DFT results

LDA run on TiSnS₄(1 1 0) slab in Imma, 5.0-Å-thick slab finished: electron affinity (EA) = 5.43 eV